Relaxed structures from a DFT study of Pd at the Σ7 (111) twist grain boundary in fcc Cu

They can include metastable forms and reference structures, such as a clean host or a free molecule. Learned potentials proposed many of the starting structures, and made any amorphous part.

A periodic cell (Cu272Pd), relaxed in r2SCAN with the first 42 atoms held:
273
Lattice="10.0342 5.7932 0 -10.0342 5.7932 0 0.9193 1.8469 27.0566" pbc="T T T"
Cu -2.649 2.04 0.041
Cu -4.966 2.892 0.038
Cu 1.723 2.892 0.038
Cu -0.711 3.716 0.015
Cu 5.978 3.716 0.015
Cu -7.898 6.226 0.034
Cu -1.209 6.226 0.034
Cu 5.481 6.226 0.034
Cu -5.994 7.833 0.041
Cu 0.696 7.833 0.041
Cu -1.621 8.685 0.038
Cu 2.634 9.509 0.015
Cu -0.296 1.278 0.087
Cu -3.052 4.601 0.088
Cu 3.637 4.601 0.088
Cu -5.489 5.315 0.107
Cu 1.201 5.315 0.107
Cu 7.89 5.315 0.107
Cu -3.64 7.071 0.087
Cu 3.049 7.071 0.087
Cu 0.293 10.394 0.088
Cu 1.228 2.668 24.914
Cu -2.705 5.989 24.91
Cu 3.984 5.988 24.91
Cu -4.551 7.746 24.891
Cu 2.138 7.746 24.891
Cu 8.828 7.746 24.891
Cu -2.117 8.461 24.914
Cu 4.572 8.461 24.914
Cu 0.64 11.782 24.91
Cu 3.565 3.552 24.982
Cu -0.69 4.374 24.962
Cu -5.063 5.232 24.956
Cu 1.626 5.232 24.956
Cu -6.964 6.836 24.963
Cu -0.274 6.836 24.963
Cu 6.415 6.836 24.963
Cu 0.22 9.345 24.982
Cu 6.91 9.345 24.982
Cu -4.034 10.167 24.962
Cu 2.655 10.167 24.962
Cu -1.718 11.024 24.956
Cu 2.634 1.785 2.119
Cu 0.252 2.63 2.11
Cu -2.138 3.433 2.107
Cu 4.552 3.433 2.107
Cu -4.52 4.264 2.133
Cu 2.169 4.264 2.134
Cu -6.939 5.096 2.114
Cu -0.249 5.095 2.114
Cu 6.44 5.096 2.114
Cu -9.314 5.941 2.13
Cu -2.625 5.941 2.129
Cu 4.065 5.941 2.129
Cu -5.021 6.749 2.132
Cu 1.669 6.748 2.132
Cu 8.358 6.748 2.132
Cu -0.711 7.578 2.119
Cu 5.979 7.578 2.119
Cu -3.093 8.424 2.11
Cu 3.597 8.423 2.11
Cu 1.208 9.227 2.107
Cu -1.176 10.057 2.134
Cu 1.201 1.512 4.182
Cu -1.186 2.335 4.178
Cu -3.573 3.159 4.183
Cu 3.116 3.159 4.183
Cu -5.966 3.993 4.181
Cu 0.722 3.992 4.18
Cu -1.67 4.816 4.177
Cu 5.02 4.816 4.178
Cu -4.055 5.646 4.187
Cu 2.635 5.646 4.189
Cu 9.324 5.645 4.188
Cu -6.448 6.47 4.183
Cu 0.243 6.47 4.182
Cu 6.932 6.47 4.183
Cu -2.144 7.306 4.18
Cu 4.546 7.305 4.182
Cu -4.531 8.129 4.178
Cu 2.16 8.129 4.178
Cu -0.227 8.952 4.182
Cu -2.622 9.786 4.181
Cu 1.676 10.609 4.179
Cu -0.234 1.228 6.243
Cu 1.677 2.882 6.243
Cu -0.714 3.711 6.241
Cu -3.103 4.537 6.243
Cu 3.588 4.536 6.245
Cu -5.489 5.366 6.245
Cu 1.2 5.364 6.245
Cu 7.89 5.365 6.247
Cu -7.88 6.193 6.243
Cu -1.19 6.192 6.237
Cu 5.499 6.192 6.242
Cu -3.578 7.023 6.242
Cu 3.112 7.022 6.245
Cu -5.967 7.847 6.244
Cu 0.724 7.846 6.243
Cu 7.412 7.846 6.246
Cu -1.666 8.677 6.243
Cu 5.022 8.675 6.245
Cu -4.058 9.505 6.243
Cu 2.632 9.504 6.242
Cu 0.243 10.329 6.244
Cu 0.235 2.608 8.302
Cu -2.153 3.431 8.307
Cu 4.541 3.429 8.31
Cu -4.537 4.253 8.307
Cu 2.154 4.251 8.307
Cu -6.922 5.086 8.305
Cu -0.233 5.088 8.301
Cu 6.458 5.088 8.306
Cu -2.624 5.913 8.295
Cu 4.065 5.912 8.301
Cu -5.008 6.743 8.306
Cu 1.68 6.739 8.307
Cu 8.369 6.742 8.311
Cu -7.402 7.566 8.306
Cu -0.712 7.564 8.301
Cu 5.977 7.565 8.308
Cu -3.104 8.401 8.303
Cu 3.583 8.399 8.307
Cu 1.197 9.221 8.307
Cu -1.189 10.047 8.307
Cu 0.719 11.705 8.3
Cu 1.176 1.514 10.345
Cu -2.155 7.294 10.349
Cu -1.205 2.338 10.378
Cu -3.591 3.138 10.38
Cu 3.107 3.133 10.381
Cu 0.719 3.985 10.367
Cu -1.659 4.811 10.353
Cu 5.033 4.809 10.358
Cu -4.048 5.617 10.354
Cu 2.636 5.613 10.36
Cu -6.415 6.464 10.361
Cu 0.259 6.462 10.369
Cu 6.95 6.463 10.376
Cu 4.532 7.293 10.357
Cu -4.532 8.128 10.377
Cu 2.148 8.114 10.377
Cu -0.243 8.922 10.37
Cu -2.619 9.776 10.371
Cu 4.064 9.773 10.373
Cu 1.681 10.591 10.352
Cu -0.708 11.414 10.363
Cu -0.69 3.734 12.449
Cu -3.032 4.488 12.407
Cu 3.657 4.498 12.408
Cu -1.186 6.241 12.38
Cu 5.504 6.241 12.385
Cu 3.07 6.947 12.404
Cu -3.607 6.956 12.398
Cu 9.711 6.982 12.407
Cu 2.661 9.462 12.447
Cu 0.265 10.246 12.402
Cu 1.632 2.93 12.454
Cu -5.424 5.314 12.457
Cu 1.215 5.348 12.46
Cu 7.903 5.335 12.461
Pd -7.875 6.24 12.478
Cu 0.718 7.834 12.478
Cu 7.397 7.849 12.479
Cu -5.92 7.874 12.477
Cu -1.72 8.662 12.452
Cu 4.977 8.66 12.458
Cu -4.025 9.523 12.455
Cu 0.281 1.634 14.647
Cu 2.631 2.392 14.599
Cu -1.739 3.249 14.587
Cu 0.689 4.076 14.571
Cu -3.662 4.956 14.633
Cu 3.028 4.959 14.635
Cu -5.515 6.575 14.59
Cu 1.183 6.582 14.594
Cu 7.88 6.58 14.59
Cu -3.082 7.434 14.643
Cu 3.611 7.44 14.642
Cu -0.716 8.187 14.596
Cu 5.977 8.187 14.602
Cu -5.086 9.047 14.595
Cu 1.597 9.047 14.595
Cu -2.649 9.868 14.572
Cu 4.031 9.873 14.569
Cu -0.306 10.749 14.641
Cu -1.233 5.675 14.659
Cu 5.46 5.676 14.663
Cu 2.114 11.45 14.818
Cu -0.27 2.995 16.668
Cu 2.121 3.801 16.665
Cu -2.187 4.626 16.689
Cu 4.501 4.629 16.692
Cu -6.44 5.457 16.719
Cu 0.228 5.46 16.672
Cu 6.92 5.461 16.672
Cu -4.08 6.304 16.685
Cu 2.608 6.307 16.686
Cu 9.299 6.302 16.689
Cu -8.381 7.127 16.727
Cu -1.69 7.112 16.689
Cu 5.001 7.114 16.691
Cu -5.996 7.942 16.68
Cu 0.69 7.938 16.681
Cu 7.385 7.941 16.677
Cu -3.616 8.788 16.669
Cu 3.073 8.793 16.671
Cu -1.228 9.588 16.667
Cu 5.468 9.591 16.665
Cu 1.141 10.402 16.744
Cu -3.13 3.53 18.746
Cu 3.557 3.534 18.748
Cu -0.738 4.365 18.743
Cu 5.951 4.364 18.743
Cu 1.655 5.193 18.741
Cu -2.649 6.017 18.75
Cu 4.04 6.019 18.749
Cu -0.261 6.841 18.747
Cu 6.432 6.843 18.746
Cu -4.562 7.677 18.744
Cu 2.128 7.68 18.744
Cu 8.819 7.678 18.743
Cu -2.177 8.5 18.741
Cu 4.516 8.503 18.74
Cu -1.691 10.982 18.742
Cu 1.169 2.716 18.751
Cu -5.026 5.188 18.756
Cu -6.946 6.846 18.763
Cu 0.205 9.317 18.765
Cu 2.608 10.155 18.764
Cu 0.692 11.812 18.768
Cu -1.696 3.26 20.811
Cu 0.697 4.096 20.81
Cu -3.601 4.914 20.819
Cu 3.085 4.918 20.814
Cu -1.218 5.739 20.812
Cu 5.472 5.74 20.811
Cu -5.519 6.575 20.814
Cu 1.169 6.576 20.808
Cu 7.859 6.574 20.808
Cu -3.13 7.399 20.805
Cu 3.561 7.401 20.804
Cu 10.249 7.403 20.81
Cu -7.434 8.23 20.818
Cu -0.748 8.224 20.819
Cu 5.947 8.227 20.812
Cu -5.042 9.053 20.811
Cu 1.647 9.052 20.819
Cu -2.648 9.885 20.807
Cu 4.045 9.885 20.814
Cu -0.262 10.708 20.821
Cu 2.127 11.534 20.822
Cu -0.247 2.998 22.863
Cu 2.135 3.828 22.889
Cu -2.163 4.629 22.887
Cu 4.525 4.631 22.885
Cu 0.217 5.476 22.877
Cu 6.906 5.475 22.876
Cu -4.091 6.304 22.865
Cu 2.598 6.306 22.863
Cu -8.386 7.115 22.871
Cu -1.698 7.112 22.87
Cu 4.993 7.113 22.867
Cu -6.009 7.958 22.883
Cu 0.679 7.957 22.883
Cu 7.37 7.957 22.881
Cu -3.592 8.79 22.862
Cu 3.099 8.789 22.863
Cu -1.211 9.619 22.89
Cu 5.481 9.619 22.89
Cu 1.18 10.423 22.89
Cu 3.562 11.268 22.88
Cu -0.748 12.098 22.865

A periodic cell (Cu272Pd), relaxed in r2SCAN with the first 42 atoms held:
273
Lattice="10.0342 5.7932 0 -10.0342 5.7932 0 0.9193 1.8469 27.0566" pbc="T T T"
Cu -2.649 2.04 0.041
Cu -4.966 2.892 0.038
Cu 1.723 2.892 0.038
Cu -0.711 3.716 0.015
Cu 5.978 3.716 0.015
Cu -7.898 6.226 0.034
Cu -1.209 6.226 0.034
Cu 5.481 6.226 0.034
Cu -5.994 7.833 0.041
Cu 0.696 7.833 0.041
Cu -1.621 8.685 0.038
Cu 2.634 9.509 0.015
Cu -0.296 1.278 0.087
Cu -3.052 4.601 0.088
Cu 3.637 4.601 0.088
Cu -5.489 5.315 0.107
Cu 1.201 5.315 0.107
Cu 7.89 5.315 0.107
Cu -3.64 7.071 0.087
Cu 3.049 7.071 0.087
Cu 0.293 10.394 0.088
Cu 1.228 2.668 24.914
Cu -2.705 5.989 24.91
Cu 3.984 5.988 24.91
Cu -4.551 7.746 24.891
Cu 2.138 7.746 24.891
Cu 8.828 7.746 24.891
Cu -2.117 8.461 24.914
Cu 4.572 8.461 24.914
Cu 0.64 11.782 24.91
Cu 3.565 3.552 24.982
Cu -0.69 4.374 24.962
Cu -5.063 5.232 24.956
Cu 1.626 5.232 24.956
Cu -6.964 6.836 24.963
Cu -0.274 6.836 24.963
Cu 6.415 6.836 24.963
Cu 0.22 9.345 24.982
Cu 6.91 9.345 24.982
Cu -4.034 10.167 24.962
Cu 2.655 10.167 24.962
Cu -1.718 11.024 24.956
Cu 2.632 1.786 2.119
Cu 0.25 2.631 2.111
Cu -2.139 3.434 2.107
Cu 4.55 3.434 2.108
Cu -4.522 4.265 2.133
Cu 2.168 4.264 2.134
Cu -6.94 5.097 2.114
Cu -0.25 5.096 2.114
Cu 6.439 5.096 2.114
Cu -9.316 5.942 2.129
Cu -2.626 5.941 2.129
Cu 4.063 5.941 2.129
Cu -5.022 6.75 2.132
Cu 1.668 6.749 2.132
Cu 8.357 6.749 2.132
Cu -0.712 7.579 2.118
Cu 5.977 7.579 2.118
Cu -3.095 8.424 2.11
Cu 3.595 8.424 2.111
Cu 1.206 9.227 2.108
Cu -1.177 10.058 2.133
Cu 1.198 1.514 4.181
Cu -1.189 2.337 4.178
Cu -3.577 3.16 4.181
Cu 3.114 3.16 4.183
Cu -5.97 3.995 4.18
Cu 0.72 3.995 4.182
Cu -1.672 4.817 4.177
Cu 5.017 4.818 4.179
Cu -4.058 5.648 4.187
Cu 2.632 5.647 4.189
Cu 9.321 5.647 4.188
Cu -6.451 6.472 4.183
Cu 0.24 6.472 4.182
Cu 6.928 6.472 4.182
Cu -2.146 7.307 4.18
Cu 4.542 7.307 4.182
Cu -4.534 8.131 4.179
Cu 2.156 8.131 4.179
Cu -0.231 8.954 4.182
Cu -2.625 9.787 4.18
Cu 1.672 10.611 4.179
Cu -0.238 1.231 6.242
Cu 1.673 2.885 6.245
Cu -0.717 3.712 6.242
Cu -3.106 4.538 6.24
Cu 3.584 4.538 6.245
Cu -5.493 5.369 6.245
Cu 1.196 5.368 6.247
Cu 7.884 5.368 6.244
Cu -7.884 6.196 6.241
Cu -1.194 6.194 6.239
Cu 5.494 6.195 6.242
Cu -3.581 7.026 6.243
Cu 3.107 7.025 6.245
Cu -5.972 7.849 6.246
Cu 0.719 7.849 6.244
Cu 7.406 7.849 6.243
Cu -1.672 8.678 6.242
Cu 5.016 8.679 6.243
Cu -4.062 9.507 6.243
Cu 2.627 9.508 6.242
Cu 0.239 10.332 6.244
Cu 0.233 2.607 8.306
Cu -2.157 3.433 8.303
Cu 4.534 3.432 8.311
Cu -4.542 4.256 8.303
Cu 2.148 4.256 8.309
Cu -6.924 5.093 8.302
Cu -0.238 5.088 8.303
Cu 6.451 5.091 8.306
Cu -2.631 5.914 8.295
Cu 4.059 5.915 8.301
Cu -5.013 6.747 8.308
Cu 1.673 6.745 8.311
Cu 8.36 6.746 8.306
Cu -7.408 7.568 8.309
Cu -0.719 7.566 8.302
Cu 5.968 7.57 8.305
Cu -3.111 8.404 8.305
Cu 3.575 8.403 8.306
Cu 1.191 9.226 8.308
Cu -1.199 10.05 8.305
Cu 0.714 11.71 8.299
Cu -2.168 7.293 10.349
Cu 1.696 10.612 10.344
Cu 1.182 1.503 10.359
Cu -1.209 2.341 10.372
Cu -3.594 3.141 10.375
Cu 3.098 3.139 10.382
Cu 0.714 3.98 10.371
Cu -1.668 4.812 10.351
Cu 5.022 4.814 10.359
Cu -4.06 5.621 10.357
Cu 2.627 5.62 10.362
Cu -6.427 6.471 10.372
Cu 0.252 6.457 10.371
Cu 6.934 6.472 10.371
Cu 4.52 7.301 10.355
Cu -4.543 8.132 10.382
Cu 2.138 8.128 10.384
Cu -0.254 8.919 10.362
Cu -2.629 9.78 10.373
Cu 4.063 9.777 10.368
Cu -0.725 11.427 10.351
Cu -0.696 3.738 12.449
Cu -3.049 4.493 12.403
Cu 3.64 4.492 12.408
Cu -1.206 6.234 12.379
Cu -7.848 6.274 12.39
Cu 5.481 6.25 12.385
Cu -3.636 6.958 12.404
Cu 3.062 6.954 12.405
Cu 9.731 7.019 12.397
Cu 1.628 2.884 12.457
Cu -5.469 5.335 12.459
Cu 1.213 5.33 12.463
Cu 7.854 5.362 12.456
Cu 0.717 7.793 12.477
Cu -5.964 7.856 12.479
Cu 7.394 7.856 12.479
Cu -1.758 8.643 12.453
Cu 4.983 8.67 12.455
Cu -4.046 9.527 12.456
Cu 2.693 9.496 12.455
Pd 0.289 10.289 12.483
Cu 2.634 2.383 14.597
Cu -1.735 3.249 14.588
Cu 0.696 4.065 14.571
Cu 3.038 4.949 14.639
Cu -3.651 4.955 14.636
Cu -5.502 6.575 14.588
Cu 1.193 6.572 14.6
Cu 7.884 6.582 14.596
Cu -3.068 7.429 14.641
Cu 3.627 7.423 14.644
Cu -0.705 8.194 14.596
Cu 5.983 8.183 14.602
Cu -5.082 9.038 14.594
Cu 1.62 9.031 14.602
Cu -2.641 9.863 14.571
Cu 4.047 9.863 14.573
Cu 0.272 1.627 14.652
Cu -1.218 5.674 14.66
Cu 5.475 5.666 14.661
Cu 2.113 11.452 14.664
Cu -0.323 10.756 14.78
Cu -0.265 2.994 16.671
Cu 2.125 3.793 16.665
Cu -2.182 4.626 16.691
Cu 4.509 4.624 16.693
Cu -6.454 5.456 16.673
Cu 0.236 5.456 16.674
Cu 6.929 5.455 16.675
Cu -4.078 6.3 16.684
Cu 2.614 6.299 16.687
Cu 9.295 6.319 16.733
Cu -8.373 7.107 16.694
Cu -1.682 7.109 16.689
Cu 5.011 7.107 16.692
Cu -5.992 7.938 16.678
Cu 0.699 7.938 16.683
Cu 7.388 7.944 16.682
Cu -3.611 8.782 16.669
Cu 3.085 8.781 16.672
Cu -1.23 9.574 16.707
Cu 5.471 9.589 16.667
Cu 1.174 10.413 16.723
Cu 1.174 2.707 18.741
Cu -3.128 3.531 18.749
Cu 3.561 3.529 18.746
Cu -0.734 4.365 18.745
Cu 5.956 4.361 18.744
Cu -5.03 5.188 18.742
Cu 1.659 5.188 18.741
Cu -2.647 6.015 18.75
Cu 4.045 6.015 18.75
Cu -6.944 6.84 18.748
Cu -0.255 6.841 18.748
Cu 6.438 6.84 18.748
Cu -4.559 7.674 18.742
Cu 2.134 7.674 18.745
Cu 4.522 8.498 18.741
Cu 8.82 7.684 18.759
Cu -2.176 8.493 18.753
Cu 0.218 9.32 18.762
Cu 2.617 10.153 18.753
Cu -1.688 10.98 18.76
Cu 0.702 11.809 18.766
Cu -1.694 3.262 20.817
Cu 0.701 4.092 20.808
Cu -3.602 4.914 20.815
Cu 3.088 4.914 20.813
Cu -1.215 5.739 20.813
Cu 5.475 5.738 20.812
Cu -5.518 6.572 20.809
Cu 1.172 6.573 20.809
Cu 7.861 6.574 20.815
Cu -3.129 7.396 20.808
Cu 3.565 7.398 20.806
Cu 10.253 7.4 20.811
Cu -7.431 8.226 20.813
Cu -0.742 8.225 20.819
Cu 5.949 8.226 20.814
Cu -5.039 9.051 20.811
Cu 1.653 9.05 20.816
Cu -2.646 9.883 20.814
Cu 4.048 9.884 20.811
Cu -0.256 10.707 20.824
Cu 2.132 11.531 20.817
Cu -0.245 2.997 22.863
Cu 2.137 3.826 22.888
Cu -2.163 4.63 22.888
Cu 4.526 4.629 22.885
Cu 0.218 5.475 22.877
Cu 6.907 5.474 22.878
Cu -4.091 6.303 22.865
Cu 2.599 6.304 22.863
Cu -8.384 7.113 22.87
Cu -1.696 7.112 22.869
Cu 4.995 7.112 22.868
Cu -6.008 7.957 22.881
Cu 0.682 7.956 22.883
Cu 7.371 7.958 22.883
Cu -3.591 8.789 22.863
Cu 3.1 8.789 22.863
Cu -1.209 9.619 22.891
Cu 5.482 9.619 22.889
Cu 1.183 10.422 22.889
Cu 3.564 11.267 22.878
Cu -0.746 12.098 22.867

A periodic cell (Cu272Pd), relaxed in r2SCAN with the first 42 atoms held:
273
Lattice="10.0342 5.7932 0 -10.0342 5.7932 0 0.9193 1.8469 27.0566" pbc="T T T"
Cu -2.649 2.04 0.041
Cu -4.966 2.892 0.038
Cu 1.723 2.892 0.038
Cu -0.711 3.716 0.015
Cu 5.978 3.716 0.015
Cu -7.898 6.226 0.034
Cu -1.209 6.226 0.034
Cu 5.481 6.226 0.034
Cu -5.994 7.833 0.041
Cu 0.696 7.833 0.041
Cu -1.621 8.685 0.038
Cu 2.634 9.509 0.015
Cu -0.296 1.278 0.087
Cu -3.052 4.601 0.088
Cu 3.637 4.601 0.088
Cu -5.489 5.315 0.107
Cu 1.201 5.315 0.107
Cu 7.89 5.315 0.107
Cu -3.64 7.071 0.087
Cu 3.049 7.071 0.087
Cu 0.293 10.394 0.088
Cu 1.228 2.668 24.914
Cu -2.705 5.989 24.91
Cu 3.984 5.988 24.91
Cu -4.551 7.746 24.891
Cu 2.138 7.746 24.891
Cu 8.828 7.746 24.891
Cu -2.117 8.461 24.914
Cu 4.572 8.461 24.914
Cu 0.64 11.782 24.91
Cu 3.565 3.552 24.982
Cu -0.69 4.374 24.962
Cu -5.063 5.232 24.956
Cu 1.626 5.232 24.956
Cu -6.964 6.836 24.963
Cu -0.274 6.836 24.963
Cu 6.415 6.836 24.963
Cu 0.22 9.345 24.982
Cu 6.91 9.345 24.982
Cu -4.034 10.167 24.962
Cu 2.655 10.167 24.962
Cu -1.718 11.024 24.956
Cu 2.635 1.785 2.119
Cu 0.253 2.63 2.11
Cu -2.137 3.434 2.107
Cu 4.553 3.434 2.108
Cu -4.519 4.264 2.133
Cu 2.17 4.264 2.133
Cu -6.938 5.097 2.115
Cu -0.248 5.096 2.114
Cu 6.441 5.096 2.114
Cu -9.314 5.941 2.129
Cu -2.624 5.941 2.129
Cu 4.066 5.941 2.129
Cu -5.02 6.749 2.132
Cu 1.67 6.749 2.132
Cu 8.359 6.749 2.132
Cu -0.71 7.578 2.118
Cu 5.979 7.579 2.119
Cu -3.092 8.424 2.11
Cu 3.597 8.424 2.11
Cu 1.208 9.227 2.107
Cu -1.175 10.058 2.133
Cu 1.203 1.513 4.18
Cu -1.184 2.338 4.178
Cu -3.571 3.161 4.182
Cu 3.119 3.16 4.182
Cu -5.965 3.994 4.181
Cu 0.725 3.994 4.18
Cu -1.668 4.817 4.179
Cu 5.022 4.817 4.179
Cu -4.053 5.647 4.189
Cu 2.637 5.647 4.188
Cu 9.325 5.647 4.187
Cu -6.445 6.472 4.184
Cu 0.244 6.471 4.183
Cu 6.933 6.472 4.182
Cu -2.142 7.307 4.181
Cu 4.547 7.307 4.182
Cu -4.528 8.13 4.179
Cu 2.161 8.13 4.179
Cu -0.227 8.953 4.181
Cu -2.62 9.787 4.181
Cu 1.677 10.61 4.177
Cu -0.231 1.231 6.239
Cu 1.68 2.883 6.242
Cu -0.709 3.714 6.241
Cu -3.099 4.538 6.245
Cu 3.591 4.537 6.244
Cu -5.486 5.367 6.247
Cu 1.203 5.367 6.245
Cu 7.89 5.368 6.246
Cu -7.877 6.193 6.241
Cu -1.188 6.195 6.242
Cu 5.501 6.195 6.241
Cu -3.575 7.024 6.244
Cu 3.114 7.024 6.244
Cu -5.964 7.849 6.247
Cu 0.725 7.848 6.244
Cu 7.415 7.85 6.243
Cu -1.665 8.677 6.244
Cu 5.025 8.678 6.243
Cu -4.055 9.506 6.244
Cu 2.634 9.506 6.241
Cu 0.244 10.331 6.242
Cu 0.242 2.607 8.301
Cu -2.143 3.433 8.306
Cu 4.543 3.432 8.312
Cu -4.532 4.255 8.309
Cu 2.157 4.251 8.303
Cu -6.918 5.088 8.305
Cu -0.228 5.091 8.305
Cu 6.458 5.09 8.306
Cu -2.621 5.915 8.301
Cu 4.069 5.914 8.3
Cu -5.006 6.744 8.311
Cu 1.682 6.744 8.308
Cu 8.373 6.745 8.304
Cu -7.398 7.565 8.305
Cu -0.71 7.568 8.307
Cu 5.982 7.569 8.304
Cu -3.104 8.401 8.307
Cu 3.587 8.402 8.304
Cu 1.197 9.226 8.306
Cu -1.191 10.049 8.305
Cu 0.722 11.709 8.295
Cu 2.634 5.604 10.345
Cu 4.551 7.3 10.347
Cu 1.19 1.503 10.351
Cu -1.191 2.333 10.376
Cu -3.571 3.144 10.375
Cu 3.107 3.129 10.378
Cu 0.722 3.979 10.366
Cu -1.651 4.814 10.357
Cu 5.03 4.813 10.363
Cu -4.049 5.621 10.363
Cu -6.425 6.46 10.374
Cu 0.264 6.469 10.375
Cu 6.961 6.467 10.365
Cu -2.154 7.3 10.356
Cu -4.538 8.127 10.384
Cu 2.144 8.139 10.367
Cu -0.244 8.937 10.377
Cu -2.625 9.779 10.372
Cu 4.072 9.775 10.372
Cu 1.687 10.611 10.351
Cu -0.705 11.415 10.355
Cu 3.654 4.448 12.418
Cu -3.026 4.502 12.41
Cu -1.194 6.246 12.384
Cu 5.563 6.232 12.38
Cu -7.873 6.253 12.383
Cu -3.618 6.965 12.404
Cu 9.761 6.961 12.399
Cu 5.025 8.706 12.45
Cu 2.658 9.567 12.449
Cu 0.308 10.298 12.405
Cu 1.627 2.87 12.453
Cu -0.692 3.715 12.451
Cu -5.459 5.344 12.465
Cu 1.175 5.311 12.457
Cu 7.924 5.334 12.459
Pd 3.076 6.967 12.482
Cu -5.963 7.834 12.479
Cu 0.678 7.867 12.478
Cu 7.425 7.852 12.478
Cu -1.716 8.675 12.458
Cu -4.027 9.514 12.454
Cu 0.264 1.634 14.643
Cu 2.628 2.391 14.596
Cu -1.747 3.248 14.592
Cu 0.686 4.067 14.573
Cu -3.668 4.949 14.635
Cu 3.022 4.96 14.643
Cu -5.509 6.578 14.596
Cu 1.175 6.573 14.593
Cu 7.869 6.575 14.588
Cu -3.082 7.431 14.647
Cu -0.72 8.183 14.606
Cu 5.973 8.178 14.606
Cu -5.092 9.047 14.589
Cu 1.606 9.035 14.586
Cu -2.661 9.869 14.571
Cu 4.031 9.862 14.573
Cu -0.319 10.742 14.635
Cu -1.239 5.669 14.663
Cu 5.446 5.681 14.667
Cu 2.11 11.461 14.658
Cu 3.62 7.444 14.79
Cu -0.273 2.991 16.67
Cu 2.116 3.794 16.667
Cu -2.194 4.624 16.693
Cu 4.498 4.627 16.697
Cu -6.464 5.462 16.674
Cu 0.223 5.456 16.674
Cu 6.918 5.457 16.674
Cu -4.086 6.3 16.687
Cu 2.595 6.292 16.717
Cu 9.294 6.3 16.684
Cu -8.38 7.111 16.688
Cu -1.692 7.11 16.692
Cu 5.018 7.108 16.738
Cu -5.998 7.942 16.678
Cu 0.692 7.94 16.68
Cu 7.385 7.939 16.682
Cu -3.618 8.787 16.669
Cu 3.065 8.805 16.714
Cu -1.228 9.588 16.666
Cu 5.458 9.586 16.669
Cu 1.152 10.419 16.69
Cu 1.168 2.706 18.741
Cu -3.136 3.529 18.749
Cu 3.555 3.531 18.749
Cu -0.742 4.362 18.744
Cu 5.95 4.364 18.745
Cu -5.038 5.19 18.742
Cu -6.951 6.845 18.746
Cu -0.262 6.84 18.748
Cu -4.563 7.677 18.742
Cu 8.817 7.675 18.744
Cu -2.176 8.5 18.74
Cu 0.211 9.323 18.747
Cu -1.69 10.981 18.742
Cu 0.693 11.81 18.749
Cu 1.647 5.184 18.751
Cu -2.652 6.015 18.75
Cu 4.037 6.014 18.767
Cu 6.437 6.84 18.763
Cu 2.123 7.676 18.758
Cu 4.514 8.503 18.76
Cu 2.602 10.165 18.757
Cu -1.699 3.258 20.812
Cu 0.694 4.09 20.811
Cu -3.606 4.915 20.814
Cu 3.082 4.913 20.82
Cu -1.22 5.738 20.812
Cu 5.472 5.738 20.818
Cu -5.522 6.575 20.808
Cu 1.165 6.572 20.813
Cu 7.861 6.572 20.813
Cu -3.131 7.399 20.804
Cu 3.558 7.399 20.814
Cu 10.249 7.399 20.805
Cu -7.435 8.227 20.814
Cu -0.746 8.226 20.813
Cu 5.945 8.226 20.821
Cu -5.042 9.053 20.811
Cu 1.646 9.054 20.816
Cu -2.647 9.885 20.808
Cu 4.041 9.888 20.814
Cu -0.26 10.708 20.814
Cu 2.125 11.537 20.816
Cu -0.248 2.996 22.862
Cu 2.134 3.826 22.89
Cu -2.166 4.629 22.886
Cu 4.524 4.629 22.887
Cu 0.215 5.474 22.878
Cu 6.907 5.474 22.878
Cu -4.092 6.305 22.863
Cu 2.596 6.304 22.866
Cu -8.387 7.114 22.869
Cu -1.698 7.113 22.867
Cu 4.992 7.113 22.872
Cu -6.01 7.958 22.881
Cu 0.678 7.957 22.883
Cu 7.369 7.957 22.883
Cu -3.592 8.789 22.861
Cu 3.097 8.791 22.865
Cu -1.21 9.619 22.888
Cu 5.48 9.62 22.89
Cu 1.18 10.424 22.887
Cu 3.561 11.27 22.878
Cu -0.746 12.097 22.865
